ωB97M-V/SMD//B3LYP-D4 predicts that the aqueous cleavage of the Si-O bond of SiH3-OSiH3 (a cluster model of hydrogen silsesquioxane) by water (helped by H3PO4) (reactants plus 3 explicit H2O, etchant conc. 1 M, direct non-adduct route) (remark: this method missed its lab check) has a gas-phase electronic part of the Gibbs energy barrier at 25 °C of 42.2 kJ/mol, a continuum solvation part of the Gibbs energy barrier at 25 °C of -16.2 kJ/mol, a zero-point part of the Gibbs energy barrier at 25 °C of 0.0 kJ/mol, a thermal enthalpy part of the Gibbs energy barrier at 25 °C of -0.9 kJ/mol and an entropic (-TΔS) part of the Gibbs energy barrier at 25 °C of 51.9 kJ/mol. PBEsol ΔSCF on r2SCAN+rVV10 geometries predicts that a Cl atom (in Cl2Si; bonded to Si, and to Ru of the surface) of reacted SiCl4 (split into Cl2Si (on O and Ru) and 2 × Cl (on Ru)) on Ru(0001), with a quarter layer of O in hcp hollows (2×2) (coverage 0.99 per nm²) (remark: its lab check passed, but had no case like this; other products may be lower) has a core-level Cl 2p3/2 binding energy (from the Fermi level, calibrated to one measured line) of 198.83 eV. PBE0-D3(BJ)//ωB97X-D3(BJ) gives the gas-phase ion-pair formation e⁻ + GeMe2Br2 → GeMeBr2⁻ + CH3⁺ + e⁻ (remark: not checked against measurements) a thermochemical threshold energy at 0 K of 10.31 eV. r2SCAN+rVV10//rev-vdW-DF2 predicts that the dissociation of SiBr2Cl2* into SiBrCl2* and Br* on Si-terminated hexagonal MoSi2(10-11) (remark: not checked against measurements; the surface itself rearranges) has a reaction energy (each species adsorbed separately) of -1.03 eV. r2SCAN predicts that gold replacing silicon at the Shockley partial of 30° character in Si (Fd-3m, no. 227) (Burgers vector 1/6⟨112⟩, line along ⟨110⟩, glide plane (111), core structure: glide set, with its core atoms paired along the line, one defect per 15.4 Å of line) has a distance from Au to its nearest atom (in the bulk, charge 0) of 2.42 Å, a Löwdin charge of Au (in the bulk, charge 0) of 0.69 e, a Hirshfeld moment of Au (in the bulk, charge 0) of 0.56 μB and a relaxation volume (in the bulk, charge 0) of 3.2 Å³. LAK on r2SCAN geometries gives InGaZnO4 (R3m) with Hf on 4% of the Ga sites (4.9×10²⁰ cm⁻³) (crystal with Ga and Zn in separate layers, periodic array of neutral dopants, at the undoped r2SCAN lattice, no spin-orbit coupling) (remark: not checked against measurements) a Fermi level above the conduction band edge of 0.749 eV. r2SCAN+rVV10 predicts that orthorhombic Pbca (antipolar) ZrO2 doped with Si at a 6.25% cation-site fraction and made O-deficient by uncompensated vacancies on 3.12% of O sites (stress-free, Zr30Si2O62 SQS supercell, one configuration) has an effective coordination number of Si of 3.3, a mean bond length of Si of 1.760 Å, an effective coordination number of Zr of 6.6, a mean bond length of Zr of 2.143 Å, an effective coordination number of O of 3.2 and a mean bond length of O of 2.107 Å. HSE06 gives interstitial Al in alpha-Al2O3 (R-3c) (charge -2, spin 1/2, about C3 symmetry, nucleus: O with 4 Al at 1.83 to 2.00 Å, 2.75 Å from the atom with the most spin, mean of 3 alike) (remark: the state is in doubt) a principal ¹⁷O hyperfine value (smallest in size) of -1.77 MHz, a principal ¹⁷O hyperfine value (middle in size) of -1.97 MHz, a principal ¹⁷O hyperfine value (largest in size) of -3.72 MHz and a core-polarization part of the isotropic ¹⁷O hyperfine coupling of 0.41 MHz. r2SCAN predicts that Sc substituting for Al at the unstable stacking fault for [001] slip on the (110) plane of RuAl (Pm-3m, no. 221) (remark: this method probably overstates the magnetism) has a Bader charge of Sc (on the site nearest the fault plane) of 1.50 e, a distance from Sc to its nearest atom (on the site nearest the fault plane) of 2.499 Å, a Bader charge of Sc (far from the fault) of 1.50 e and a distance from Sc to its nearest atom (far from the fault) of 2.653 Å. ωB97M-V//r2SCAN+rVV10 with a CCSD(T) cluster correction gives the etch step (*O)2SiF2 + HF(g) → (*O)SiF3 + *OH (HF breaking the Si-O back bond) on amorphous SiO2 with an OH coverage of 4.1 nm⁻² (initial bond lengths at one Si site: Si–F 1.58 and 1.58 Å, Si–O 1.59 and 1.61 Å, cell area 1.45 nm²) (remark: not checked against measurements; one patch of a glass that a learned potential made; one site of one small amorphous model; the surface is metastable, as it has a lower form) an adsorption energy before reaction (negative if bound) of -0.30 eV and a reaction energy (from the separated reactants to the product) of -0.27 eV. r2SCAN+rVV10 predicts that tetragonal (P42/nmc) HfO2 with Nd on 18.8% of the cation sites and compensating vacancies on 4.69% of the O sites (stress-free, one quasi-random Hf26Nd6O61 cell) (remark: this method missed its lab check; the tetragonal cell is distorted, and is tetragonal only on average; nearer to cubic than to tetragonal) has a mean static permittivity (at fixed strain) of 29.1, a lowest principal static permittivity (at fixed strain) of 25.7, a middle principal static permittivity (at fixed strain) of 27.6 and a highest principal static permittivity (at fixed strain) of 34.0. rev-vdW-DF2//r2SCAN+rVV10 predicts that the reaction HfCl4 → HfCl3* + Cl* at a full inhibitor layer of thiophene (bound by thiophene → C4H4S*; 2.7 per nm²) on bare W(110) (1.48 nm² cell) (remark: not checked against measurements; from a constrained structure, not a true saddle) has a transition-state energy (relative to the separated reactants) of -0.37 eV, an activation barrier (from the adsorbed state) of 0.27 eV and a shift of the transition-state energy by the inhibitor (inhibited less uninhibited surface, each at its best site) of 2.25 eV. LDA gives wz-GaN:Mg,Zr with 16.7% Mg and 16.7% Zr as percentages of all cation sites ((0001) film, biaxial strain ε = +2%, one Ga32Mg8Zr8N48 quasirandom cell, no domain walls) (remark: the same calculation in r2SCAN+rVV10 missed its lab check) a piezoelectric constant d33,f of a clamped film (along its normal) of 13.08 pm/V. HSE06 ΔSCF on r2SCAN geometries gives an In atom (neighbours O at 1.99, 2.04, 2.06 and 2.14 Å; nearest metal Zn at 3.09 Å; 2.47 Å from the defect) at an O vacancy (charge +2; the missing O was bonded to 2 In and 1 Ga; nearest metals In at 2.3 Å, In at 2.5 Å, Ga at 3.0 Å, In at 3.2 Å and Ga at 3.4 Å) in amorphous InGaZnO4 (remark: not checked against measurements; a learned potential made the glass; without the cell's charged background, about 0.2 eV higher per unit of positive charge) a core-level In 3d binding-energy shift (relative to its element's mean in the defect-free film) of 0.77 eV. r2SCAN+rVV10 gives 4-atom Ag cluster on the clean buckled-dimer Ge(100)-p(2×2) surface (without surface reaction) (remark: this method missed its lab check; may include a change of the surface itself; an atom lies within the surface) an energy of the heaped or upright form less the flat-lying form of 0.77 eV. HSE06 gives an O vacancy near the interface of amorphous Al2O3 on amorphous InGaZn4O7 (1.3 Å into the amorphous Al2O3 from interface 2, total charge +2, reaction: H in the O vacancy + H on a nearby anion → the vacancy + H2) (remark: one path at one site in one model; may include a change elsewhere in the stack; not checked against measurements) a reverse barrier of 1.04 eV.